Calculated properties

crystal; space group; case; method; result
CuAl2S3I; #8; -; TASK; hole mass (harmonic mean over directions) 1.972 m_e
Ge2Bi2S5; -; sheet; TASK; hole mass (harmonic mean over directions) 1.166 m_e
ordered WSe1.25Te0.75; #8; ε_[010] = +1.2%, uniaxial; r²SCAN+D3(BJ); "hole mass (harmonic mean over directions) 0.948 m_e; energy relative to the unstrained cell 1.570 meV/atom; uniaxial stress, positive in tension 1.900 GPa"
La6SbPO6; Cm; -; GGA-PBEsol; hole mass (harmonic mean over directions) 0.358 m_e